Calculated properties

Formula; Space group; Case; Method; Remark; Heat of formation [eV per atom]; experiment
ScAl5N6; C2/m; -; SevenNet-0+D3(BJ) (machine-learned potential); -; -1.49; -
In5Al3P2Sb6; Pm; -; PET-OMat-S (machine-learned potential); -; -0.15; -
rhombohedral GaIn₂O₆Sc; #146; -; revPBE; doubtful: it includes the strain energy of another functional's geometry; -1.92; -
rhombohedral In₂N₄ScY; #160; -; RPBE; doubtful: it includes the strain energy of another functional's geometry; -0.56; -
orthorhombic AuCuIn₈; #21; -; PET-OMat-S (machine-learned potential); -; -0.05; -
AlCl3; C2/m; -; r²SCAN+rVV10; doubtful: it includes the strain energy of another functional's geometry; -1.84; formation enthalpy = -704.2 kJ/mol (298.15 K)
W2MoS6O3; Cmmm; -; DFT (PBE); -; -0.75; -
PbGeO3; Cm; -; PBE+D3; doubtful: it includes the strain energy of another functional's geometry; -1.29; -
ScAl2N3; Cmc21; -; PET-OMAD-S (machine-learned potential); -; -1.57; -
rhombohedral C₅Hf₂WZr₂; #166; -; DFT (PBE); -; -0.76; -
rhombohedral AlIn₃O₆; #146; -; vdW-DF-cx; doubtful: it includes the strain energy of another functional's geometry; -2.00; -
Ga2Al2SiO8; C2/m; -; MACE-MPA-0 (machine-learned potential); -; -2.63; -
monoclinic Mo₂ReS₈W; #6; 2D slab, 1 layer; DFT (PBEsol); doubtful: it includes the strain energy of another functional's geometry; -0.81; -
orthorhombic AlAs₆GaIn₄; #21; -; DFT (PBE); -; -0.28; -
SnP; P-3m1; -; DFT (PBE); -; -0.01; -
rhombohedral AlCd₂In₃O₈; #166; -; DFT (LDA); -; -2.11; -
monoclinic AuI₃Rb; #12; -; PET-OMat-S+D3(BJ) (machine-learned potential); -; -0.92; -
alpha-Al₂O₃; -; -; DFT (PBEsol); -; -3.11; formation enthalpy = -1675.7 kJ/mol (α)
BiS₃Sb; -; 2D slab; DFT (PBE); -; -0.28; -
BiSbSeTe2; C2/m; -; PET-MAD-S 1.6+D3(BJ) (machine-learned potential); -; -0.29; -
orthorhombic H₄O₃Sr; #26; -; MACE-MPA-0+D3(BJ) (machine-learned potential); -; -1.77; formation enthalpy = -302.3 kcal/mol (298 K)
Nb2MoCN2; P-6m2; -; DFT (PBE); -; -0.65; -
hexagonal NbO₂; #194; -; DFT (LDA); -; -2.65; NbO2 (α, I41/a): formation enthalpy = -796.22 kJ/mol (298 K)
tetragonal O₂Si; #141; -; DFT (PBEsol); doubtful: it includes the strain energy of another functional's geometry; -2.74; O2Si (low-quartz, P3121): formation enthalpy = -910.6 kJ/mol (298 K)
trigonal PdTe₂; #164; -; DFT (LDA); doubtful: it includes the strain energy of another functional's geometry; -0.28; formation enthalpy = -75.75 kJ/mol (298.15 K, solution calorimetry)
rhombohedral CdCl₂; #166; 2D slab, 1 layer; PET-OMAD-S+D3(BJ) (machine-learned potential); -; -1.10; -
Na4BrF3; Pm-3m; -; PET-MAD-S 1.6 (machine-learned potential); -; -2.48; -
cubic Mg₄O₈SiSn; #216; -; vdW-DF-cx; -; -2.62; -
monoclinic HfPb₄S₁₂Zr₃; #6; -; DFT (r2SCAN); doubtful: it includes the strain energy of another functional's geometry; -1.35; -
monoclinic NbS₄W; #8; 2D slab, 1 layer; RPBE; doubtful: it includes the strain energy of another functional's geometry; -0.82; -
trigonal Al₃As₂In₃P₃Sb; #157; -; PET-OMat-S (machine-learned potential); -; -0.28; -
Cd3InGaGeO8; Cm; -; DFT (r2SCAN); doubtful: it includes the strain energy of another functional's geometry; -1.53; -